- Hf-substituted perovskite SrTiO3 (6 Hf on Ti sites per 8 formula units), disorder modeled by one quasirandom supercell at zero stress: HSE06 on r2SCAN+rVV10 geometries (remark: not checked against measurements) energy with respect to 0.25 SrTiO3 + 0.75 SrHfO3 in their perovskite phases 50.7 meV per formula unit